Computed values

* Fe2Sc3Ge3 (Cmcm): r²SCAN total magnetic moment per atom 0.00 Bohr magnetons per atom